{"compound": "freestanding (111)-oriented Hf₀.₅Zr₀.₅O₂ thin film 3 cation layers thick, cut from the ferroelectric orthorhombic Pca2_1 phase", "system": "polar c axis, layer-by-layer Hf/Zr ordering, coverage of 4 H₂O on each face with 1 H⁺ relocated from the positive to the negative face, both per 45 Å²", "method": "PBEsol on r²SCAN+rVV10 geometries", "remark": "not checked against measurements", "γ_surf (mean of both faces, relative to the crystal and free H2O at 0 K) [J/m^2]": -0.40, "total energy referenced to the bulk monoclinic (P21/c) crystal and isolated H₂O molecules at T = 0 K [meV per cation]": -133.4, "energy of the parent bulk crystal relative to the bulk monoclinic (P21/c) phase [meV per cation]": 55.2, "reaction energy ΔE_rxn for H₂O uptake (per cell, bare-film reference, negative if downhill) [eV]": -9.537}
{"compound": "t-ZrO₂ (110) slab in vacuum (P42/nmc, 6 cation layers)", "system": "clean surfaces, relaxed under symmetry constraints at biaxial strain ε = +3%, indices of the 3.6 × 3.6 × 5.2 Å bulk cell", "method": "PBEsol on r²SCAN+rVV10 geometries", "remark": "not checked against measurements; keeps its phase only while its symmetry is held", "γ_surf (mean of both faces, relative to the equally strained crystal) [J/m^2]": 2.00, "total energy minus that of the strain-free bulk P21/c structure [meV per cation]": 744.5, "magnitude of the vacuum-level step across the film [eV]": 0.01}
{"compound": "a free-standing (100) film of 6 cation layers cut from antipolar orthorhombic (Pbca) HfO2", "system": "indexed on a 10.0 × 5.2 × 5.0 Å cell, bare", "method": "LDA on r²SCAN+rVV10 geometries", "remark": "not checked against measurements", "γ_surf (mean of both faces) [J/m^2]": 2.17, "energy with respect to the bulk monoclinic (P21/c) phase [meV per cation]": 622.0, "energy of the parent bulk crystal relative to the bulk monoclinic (P21/c) phase [meV per cation]": 28.9, "magnitude of the vacuum-level step across the film [eV]": 0.00}